r²SCAN+U predicts that MgFe3Cr8O16 (P-4m2) has an average electron effective mass of 1.00 mₑ.